Relaxed structures from a DFT study of an O vacancy holding one H in amorphous In-Ge oxide (In:Ge = 5:1)

They can include metastable forms and reference structures, such as a clean host or a free molecule. Learned potentials proposed many of the starting structures, and made any amorphous part.

A periodic cell (Ge10HIn50O94, charge +1), relaxed in HSE06:
155
Lattice="12.6994 0 0 0 12.6994 0 0 0 12.6994" pbc="T T T"
In 9.393 2.849 0.138
O 5.284 10.879 0.129
In 6.243 3.442 0.166
In 8.736 9.194 0.279
In 0.285 10.45 0.257
O 4.171 4.106 0.545
O 12.359 12.598 0.519
O 0.215 8.379 0.698
O 7.262 0.128 0.913
O 6.888 5.541 0.89
O 9.643 7.233 0.882
In 3.543 2.015 1.073
In 3.515 11.327 1.107
O 1.64 3.073 1.171
O 0.28 5.72 1.177
O 2.941 9.371 1.154
Ge 6.472 11.358 1.332
In 12.301 3.757 1.365
O 7.843 2.87 1.601
In 2.444 4.986 1.595
O 10.861 2.226 1.723
Ge 11.316 0.499 1.773
O 7.492 9.99 1.778
In 11.432 6.898 1.926
O 2.806 0.256 2.043
O 9.875 12.269 2.005
O 10.469 4.881 2.136
In 8.531 5.574 2.131
In 5.223 6.607 2.062
O 3.045 6.773 2.356
O 0.809 10.492 2.488
In 8.316 0.824 2.588
In 1.734 8.392 2.583
O 4.867 2.21 2.667
O 5.351 11.524 2.696
H 12.651 10.391 2.937
O 12.241 0.2 3.219
O 5.267 8.345 3.218
O 5.233 4.997 3.334
O 7.729 7.04 3.303
O 0.033 7.443 3.45
In 6.505 3.342 3.462
In 9.904 10.614 3.49
In 1.518 12.382 3.543
O 12.369 3.776 3.603
In 6.652 9.833 3.791
In 10.287 3.429 3.867
O 2.408 4.244 3.862
O 8.353 4.257 3.937
O 7.981 11.534 3.882
In 4.891 0.664 3.996
O 6.989 1.341 4.074
O 10.264 7.292 4.234
O 9.846 1.402 4.276
Ge 1.049 3.474 4.638
O 2.243 8.947 4.653
O 3.342 12.14 4.703
O 0.996 1.719 4.825
Ge 8.545 7.307 4.794
Ge 11.837 7.714 4.933
In 4.119 8.166 4.924
In 4.11 4.527 5.076
In 11.644 0.568 5.25
O 7.955 8.903 5.262
O 11.927 9.405 5.304
In 8.234 0.199 5.516
O 5.225 9.918 5.466
O 10.282 11.686 5.534
O 0.709 11.966 5.538
O 3.738 2.105 5.566
O 6.119 3.658 5.604
O 10.26 3.819 5.938
O 4.407 6.459 5.928
O 5.513 0.102 6.038
O 8.53 6.197 6.126
In 2.273 0.707 6.246
In 8.152 4.015 6.245
In 1.261 10.022 6.161
O 0.876 4.163 6.26
O 12.291 6.768 6.308
Ge 4.557 11.346 6.289
O 8.17 1.866 6.845
In 10.671 10.223 6.932
In 5.252 2.347 6.967
In 11.659 4.776 6.992
O 2.893 11.28 7.019
O 7.882 11.477 6.973
O 11.584 1.243 7.279
O 4.024 4.211 7.313
In 7.18 9.517 7.289
In 5.406 5.943 7.714
O 0.003 9.512 7.772
O 1.624 1.77 7.905
O 6.694 7.594 7.859
O 9.419 8.855 7.89
O 5.276 10.879 7.897
O 7.154 4.766 8.054
O 2.836 8.62 8.098
In 2.114 4.015 8.162
In 8.658 6.822 8.17
In 9.625 1.622 8.314
O 10.715 6.077 8.376
In 12.327 7.397 8.436
Ge 12.682 1.738 8.625
O 1.441 6.187 8.639
In 6.839 12.36 8.558
O 5.701 1.534 8.738
O 12.679 3.603 8.761
O 11.003 10.999 8.911
O 9.563 3.615 8.978
In 3.442 10.448 8.977
Ge 2.704 7.296 9.2
O 7.427 10.18 9.275
O 4.166 6.333 9.438
O 8.694 0.2 9.475
Ge 12.515 10.212 9.599
O 1.399 11.014 9.629
O 11.211 1.718 9.737
O 3.448 12.423 9.815
In 9.358 10.195 9.94
In 7.83 4.128 9.985
O 2.929 3.515 10.077
O 12.479 8.536 10.137
O 0.65 0.801 10.204
In 11.187 4.015 10.311
O 8.251 6.312 10.25
In 4.691 1.213 10.545
O 4.462 9.505 10.517
O 6.188 12.374 10.608
Ge 2 12.468 10.797
O 11.823 5.981 10.893
O 2.285 7.736 10.883
O 6.008 4.705 11.032
In 6.325 10.262 11.005
In 3.916 5.066 11.238
O 11.935 10.953 11.222
In 11.526 0.338 11.282
O 9.868 8.705 11.289
In 7.975 0.358 11.504
O 7.695 2.569 11.456
In 9.972 6.672 11.458
In 1.545 3.061 11.604
O 9.622 4.543 11.744
In 6.647 6.603 11.698
O 2.624 1.231 11.8
O 8.378 10.935 11.758
In 0.663 6.837 11.923
O 12.217 3.12 11.974
O 2.011 5.208 12.052
O 6.951 8.533 12.083
In 3.739 8.578 12.15
O 2.053 11.325 12.189
O 9.846 0.937 12.259
O 5.157 1.735 12.441
O 4.689 6.82 12.588
